Calculated properties

We ran r2SCAN meta-GGA on AlHf2N MAX phase and found that its ΔHf is -1.17 eV per atom.
We ran DFT-LDA on a (001) slab of In5NiPd6 (Immm, no. 71) (t_film = 19.4 Å) (remark: doubtful: it includes the strain energy of another functional's geometry) and found that its γ_surf is 1.13 J m⁻².
We ran r2SCAN meta-GGA on Sc2Ge (P4/nmm, no. 129) and found that its near-Fermi-level density of states (DOS, window half-width ≈ 0.4 eV) is 0.693 states/eV per atom.
We ran r2SCAN+D3(BJ)-ATM on substitutional P on the O site (PO) in alpha-PbO2-type GeO2 (substituted fraction x = 1/16) and found that its substitutional energy is 7.38 eV.
When neutral Ga on the Te site (GaTe) (site 6 of 6) in a sheet of Ga2InTe3 (supercell of 36 atoms) is calculated with r2SCAN meta-GGA (remark: doubtful), the EA is 4.51 eV.
When substitutional B on the C site (BC) (next to 3 Mo and 3 Ta) in MoTa3C2 (P3m1, no. 156) (substituted fraction x = 1/8) is calculated with DFT-LDA, the near-Fermi-level density of states (DOS, window half-width ≈ 0.4 eV) is 0.343 states/eV per atom.
When In2Rh (Fm-3m, no. 225) is calculated with r2SCAN+SOC, the volume per atom is 21.0 Å3/atom.
When a neutral O interstitial (O_i) in UBaSi2O8 (Cmcm, no. 63) (24-site supercell, all Δμ = 0 relative to the elemental phases) is calculated with SCAN+rVV10 (remark: doubtful: it includes the strain energy of another functional's geometry), the E_f is 2.79 eV.